{"formula": "MAX-phase Zr2InN", "xc": "r2SCAN", "phonon-limited resistivity at room temperature along the most conductive direction (r2SCAN, with any spin-orbit correction) [μΩ-cm]": 29.59}
{"formula": "Ti3ZnO", "sg": "Cmcm", "xc": "r2SCAN", "phonon-limited resistivity at room temperature along the most conductive direction (r2SCAN, with any spin-orbit correction) [μΩ-cm]": 22.76}
{"formula": "yttrium zirconium nitride Y2Zr2N3", "sg": "C2/m, monoclinic", "xc": "r2SCAN", "phonon-limited resistivity at room temperature along the most conductive direction (r2SCAN, with any spin-orbit correction) [μΩ-cm]": 42.26}
{"formula": "calcium magnesium oxide Ca6Mg2O", "sg": "Fm-3m, cubic", "xc": "r2SCAN", "phonon-limited resistivity at room temperature along the most conductive direction (r2SCAN, with any spin-orbit correction) [μΩ-cm]": 34.81}
{"formula": "titanium niobium carbide TiNb3C4", "sg": "Cmmm, orthorhombic", "xc": "r2SCAN", "phonon-limited resistivity at room temperature along the most conductive direction (r2SCAN, with any spin-orbit correction) [μΩ-cm]": 22.05}
{"formula": "C49 TiSi2", "sg": "Cmcm", "xc": "r2SCAN", "phonon-limited resistivity at room temperature along the most conductive direction (r2SCAN, with any spin-orbit correction) [μΩ-cm]": 13.12}
{"formula": "scandium nitride Sc2N", "sg": "Fd-3m, cubic", "case": "spin-orbit: if heavy", "xc": "r2SCAN", "phonon-limited resistivity at room temperature along the most conductive direction (r2SCAN, with any spin-orbit correction) [μΩ-cm]": 41.60, "resistivity anisotropy ρ_max/ρ_min (r2SCAN, with any spin-orbit correction)": 1.00, "ρ_ph(77 K) from Ziman's resistivity formula [μΩ-cm]": 2.69, "phonon-limited TCR at room temperature (r2SCAN, including any SOC correction) [% per K]": 0.436, "r2SCAN Drude scattering time τ of electrons at room temperature, including any SOC correction [fs]": 12.9, "plasma frequency ω_p (r²SCAN, with any spin-orbit correction) [eV]": 3.02}
{"formula": "Pr3As2S", "sg": "Immm", "xc": "r2SCAN", "phonon-limited resistivity at room temperature along the most conductive direction (r2SCAN, with any spin-orbit correction) [μΩ-cm]": 20.59}